DFT results

HSE06 on r2SCAN geometries gives interstitial H (charge 0; as H on metal; nearest metals Zn at 1.7 Å, Ga at 2.1 Å, Zn at 2.8 Å, Ga at 3.2 Å and In at 3.4 Å) in a-InGaZnO4 (cooling rate 3 K/ps) (remark: not checked against measurements; a learned potential made the glass; this form is never the stable one in HSE06) a second-moment width √M2 of the full In, Ga and H ESR hyperfine envelope of 17.9 mT, a standard deviation of the full EPR spectrum due to In, Ga and H hyperfine splittings excluding the largest-contributing nucleus of 4.8 mT and a participation ratio P of the spin distribution (~170-atom cell, whole cell = 1) of 0.033.
r2SCAN predicts that an O vacancy holding one H (charge 0; as H on metal; the missing O was bonded to 2 Ga and 1 Zn; nearest metals Zn at 1.8 Å, Ga at 1.9 Å, Ga at 2.1 Å, Zn at 3.4 Å and Ga at 3.5 Å) in amorphous ternary oxide containing gallium and zinc in a mole ratio of 1 to 1 (remark: not checked against measurements; a learned potential made the glass; this form is never the stable one in HSE06) has a second-moment width √M2 of the full In, Ga and H ESR hyperfine envelope of 105.0 mT, a standard deviation of the full EPR spectrum due to In, Ga and H hyperfine splittings excluding the largest-contributing nucleus of 17.7 mT and a participation ratio P of the spin distribution (~160-atom cell, whole cell = 1) of 0.035.